DFT results

At the r2SCAN+rVV10 with HSE06 band edges level, a carbon substitutional on arsenic (C(As)) in Mg2SrAs2 (space group #164) (remark: further charges may be stable) shows a unpaired electrons (charge 0) of 1 and a unpaired electrons (charge -1) of 0.00. According to r2SCAN with HSE06 band edges, a niobium substitutional on titanium (Nb(Ti)) in TiCu2Se3 (space group #12) (remark: further charges may be stable) has a unpaired electrons (charge +1) of 0.00 and a unpaired electrons (charge 0) of 1. At the r2SCAN+rVV10 with HSE06 band edges level, a vanadium substitutional on arsenic in stibioclaudetite (SbAsO3) (space group #14) shows a transition level above valence band (-1/-2) of 3.43 eV, a transition level below conduction band (-1/-2) of 1.07 eV, a transition level above valence band (-2/-4) of 3.84 eV and a transition level below conduction band (-2/-4) of 0.66 eV. At the r2SCAN with HSE06 band edges level, a tellurium-on-calcium antisite defect (Te(Ca)) in calcium orthotellurate (Ca3TeO6) (space group #14) (on the 2a site, fractional coordinates 0, 0, 0) (remark: further charges may be stable) shows a transition level above valence band (+4/+2) of 1.74 eV, a transition level below conduction band (+4/+2) of 3.72 eV, a transition level above valence band (+2/0) of 3.61 eV, a transition level below conduction band (+2/0) of 1.84 eV, a transition level above valence band (0/-2) of 3.83 eV and a transition level below conduction band (0/-2) of 1.62 eV.